Calculated properties

At the RPBE ΔSCF on r2SCAN+rVV10 geometries level, an F atom (bonded to B; accepting an H bond from N; one of 3 alike) of intact adsorbed BF3 on TiN(111) slab capped by a complete layer of NH in place of the next N plane (coverage 1.08 per nm²) (remark: its lab check passed, but had no case like this; an idealized termination) shows a F 1s core-level binding energy relative to E_F (calibrated against one experimental peak) of 685.61 eV.
At the HSE06 ΔSCF on r2SCAN+rVV10 geometries level, an F atom (in F4Mo; bonded to Mo; F-Mo 1.83 Å) of reacted MoF6 (split into F4Mo (on Ga and O) and 2 × F (on Ga)) on clean β-Ga2O3(010) slab (coverage 0.73 per nm²) (remark: its lab check passed, but had no case like this; the surface is metastable, as it has a lower form; other products may be lower; less sure, as electrons probably drifted into a level that the hole pulls down) shows an E_B(F 1s) (adsorbate-free surface E_vac = 0, calibrated to one experimental line) of 691.08 eV.
According to HSE06 ΔSCF on r2SCAN+rVV10 geometries, an F atom (in F4S; bonded to S; F-S 1.58 Å) of reacted SF6 (split into F4S (on La) and 2 × F (on La)) on bare h-La2O3(0001) (coverage 0.83 per nm²) (remark: its lab check passed, but had no case like this; other products may be lower; a little less sure, as it converged slowly) has an E_B(F 1s) (adsorbate-free surface E_vac = 0, calibrated to one experimental line) of 692.87 eV.
At the HSE06 ΔSCF on r2SCAN+rVV10 geometries level, an F atom (bonded to Ti of the surface; one of 2 alike) of reacted NF3 (split into NO (with O from the slab, with no bond to the surface) and 3 × F (on Ti)) on hydroxylated anatase TiO2(001), with 4.7 terminal OH per nm² (coverage 0.78 per nm²) (remark: its lab check passed, but had no case like this; the real surface's full reconstruction is left out; other products may be lower) shows an E_B(F 1s) (adsorbate-free surface E_vac = 0, calibrated to one experimental line) of 690.03 eV.
According to HSE06 ΔSCF on r2SCAN+rVV10 geometries, an F atom (in ClF, which has no bond to the surface; bonded to Cl) of reacted ClF3 (split into ClF2 (with no bond to the surface) and F (on H)) on AlN(0001), with NH2 on three in four of the top Al atoms and NH3 on the rest (coverage 1.00 per nm²) (remark: its lab check passed, but had no case like this; the slab has an unscreened polarization field; the slab's own field lowers the top's lines by roughly 0.55 eV against the substrate's; other products may be lower; less sure, as electrons probably drifted into a level that the hole pulls down) has an E_B(F 1s) (adsorbate-free surface E_vac = 0, calibrated to one experimental line) of 687.99 eV.
According to HSE06 ΔSCF on HSE06+D3(BJ) geometries, an added F atom (bonded to 3 Mo at 2.17 to 2.21 Å; 1.9 Å into the monolayer MoS2 from the interface) at an S vacancy with added 2 F (charge +2; 1.2 Å into the monolayer MoS2 from the interface) in a stack of amorphous SiO2 on monolayer MoS2 (remark: atoms' shifts narrowly missed their lab check; one small model of the interface) has a F 1s binding energy referenced to the valence band maximum of monolayer MoS2, single-line calibrated of 685.54 eV.
According to r2SCAN ΔSCF on r2SCAN+rVV10 geometries, an F atom (bonded to 3 W of the surface) of reacted MoF6 (split into F5Mo (on O and W) and F (on W)) on O-covered W(110) (0.50 ML, threefold sites, 2×1) (coverage 0.88 per nm²) (remark: its lab check passed, but had no case like this; other products may be lower) has a F 1s core-level binding energy relative to E_F (calibrated against one experimental peak) of 684.75 eV.
According to r2SCAN ΔSCF on r2SCAN+rVV10 geometries, an F atom (bonded to Si, and to Zr of the surface; one of 2 alike) of intact adsorbed SiF4 on ZrO2(-111) (monoclinic, hydroxylated, bridging OH at 4.5 nm⁻²) (coverage 0.75 per nm²) (remark: its lab check passed, but had no case like this; a bond of the surface opens) has an E_B(F 1s) (adsorbate-free surface E_vac = 0, calibrated to one experimental line) of 690.16 eV.
According to r2SCAN ΔSCF on r2SCAN+rVV10 geometries, a surface F atom (bonded to Zr of the adsorbate; 0.4 Å above the adsorbate-free surface's top heavy atom) beside reacted Zr(NMe2)4 (split into C6H18FN3Zr (with F from the slab, on O and Si) and C2H6N (on Si)) on SiO2(101) (α-cristobalite, 4.9 F nm⁻²) (coverage 0.61 per nm²) (remark: its lab check passed, but had no case like this; other products may be lower) has an E_B(F 1s) (adsorbate-free surface E_vac = 0, calibrated to one experimental line) of 690.68 eV.
According to PBEsol ΔSCF on r2SCAN+rVV10 geometries, an F atom (bonded to Ta, and to Hf of the surface; F-Ta 2.05 Å, F-surface Hf 2.13 Å) of intact adsorbed TaF5 on (-111)-oriented monoclinic HfO2 after surface hydroxylation (2.3 × 10¹⁴ terminal and 2.3 × 10¹⁴ bridging OH groups/cm²) (coverage 0.76 per nm²) (remark: its lab check passed, but had no case like this; partly dissociated, with a bond stretched by over 18%; a bond of the surface opens) has an E_B(F 1s) (adsorbate-free surface E_vac = 0, calibrated to one experimental line) of 690.74 eV.
According to r2SCAN ΔSCF on r2SCAN+rVV10 geometries, a surface F atom (bonded to Si, and to Al of the adsorbate; level with the adsorbate-free surface's top heavy atom) beside intact adsorbed AlMe2Cl on (0001) face of beta-Si3N4 with surface densities of 6.0 nm⁻² F and 6.0 nm⁻² NH (coverage 0.67 per nm²) (remark: its lab check passed, but had no case like this) has an E_B(F 1s) (adsorbate-free surface E_vac = 0, calibrated to one experimental line) of 693.00 eV.
According to RPBE ΔSCF on r2SCAN+rVV10 geometries, an F atom (bonded to B) of intact adsorbed BF3 on bare cubic TaN(100), distorted (coverage 0.65 per nm²) (remark: its lab check passed, but had no case like this; the thin slab distorts; the surface is metastable, as it has a lower form; the slab is probably too thin, so it may be 0.4 eV off) has a F 1s core-level binding energy relative to E_F (calibrated against one experimental peak) of 687.10 eV.
According to r2SCAN ΔSCF on r2SCAN+rVV10 geometries, an F atom (bonded to 3 Ta of the surface) of reacted HF (split into F (on Ta) and H (on Ta)) on pristine Ta(110) (coverage 0.81 per nm²) (remark: its lab check passed, but had no case like this; other products may be lower) has a F 1s core-level binding energy relative to E_F (calibrated against one experimental peak) of 685.34 eV.